Calculated properties

With DFT (PBEsol), we obtain for Sn_Ge in chalcopyrite CdGeP2 (#122) (sublattice concentration 1/8) an energy of substitution of 0.12 eV.
With DFT (PBEsol), we obtain for neutral Cu_Sb (site 3 of 3) in tetragonal Sr2AgCu3Sb4 (#115) (supercell of 40 atoms) a density of states N(E) averaged over approximately E_F ± 0.4 eV of 0.303 states/eV per atom.